As2 Ca1 Ni2 (I4/mmm, tetragonal) by PBEsol -> formation energy from the elements -0.7 eV atom⁻¹
TaNbVSi6 (P2) by PBE -> average volume per atom 14 A^3/atom
Ge1 O6 Ti2 (C2, monoclinic) by HSE06 -> calculated energy gap 5.3 eV
MoFeNi2P2 (Amm2), +2% biaxial strain in the (001) plane by PBEsol -> density of states within about 0.4 eV of the Fermi energy 0.659 states/eV per atom, degree of spin polarisation around E_F -30.62 %, largest local magnetic moment (spin contribution) 1.976 Bohr magnetons, strain energy 8.804 meV per atom, average in-plane stress (tensile positive) 6.232 GPa
Ti5CN4 (Immm), -1.6% uniaxial strain along [001] by GFN1-xTB (tight binding) -> average volume per atom 9 A^3/atom
Ga1 In1 N4 Y2 (P-42m, tetragonal), -1.5% (100) biaxial strain by PBE -> average volume per atom 16 A^3/atom
alpha-Co2Si, spin-polarized, FM by RPBE -> density of states within about 0.4 eV of the Fermi energy 0.951 states/eV per atom, degree of spin polarisation around E_F -9.17 %, largest local magnetic moment (spin contribution) 0.475 Bohr magnetons
O10 Ta3 V1 (Pm, monoclinic) by PET-OMAD-S (machine-learned potential) (remark: without LO-TO splitting) -> ω_max(Γ) 932 cm-1
Ag1 Ti2 (I4/mmm, tetragonal), under 1.5 GPa pressure by EAM (force field) -> average volume per atom 18 A^3/atom
C1 Ge3 (P3m1, trigonal), +1.2% (10-10) biaxial strain by RPBE -> density of states within about 0.2 eV of the Fermi energy 0.114 states/eV per atom
t-ZrO2 by MACE-MPA-0 (machine-learned potential) -> energy relative to the fluorite phase -32.79 meV per atom
ordered W0.25Mo0.75N (P-6m2, hexagonal), +2% [1-100] uniaxial strain by LDA -> mean strain normal to the load axis -0.468 %
NiWO4 (P2/c), +0.75% uniaxial strain along [001] by PBEsol+U -> magnetic moment 0.3 μ_B/atom
ordered Hf0.5Ti0.5Se2 (P-4m2, tetragonal), constrained to the HfTiS4 lattice by PBE -> mean nearest-neighbor separation 2.531 Å, avg. NN distance at the Se site (2 neighbors) 2.531 Å
Hf1 Mn3 O12 Sr4 (Cmmm, orthorhombic) by PBE+U -> formation energy from the elements -2.8 eV atom⁻¹
delta-Pd2Al3 by PBE -> average volume per atom 16 A^3/atom